Calculated properties

triclinic Mg4Hg2Te3S3 in P1 by LAK (remark: doubtful: it includes the strain energy of another functional's geometry) → Mg2HgTe3–Mg2HgS3 mixing energy (Cc endmembers as reference) 54.08 meV/atom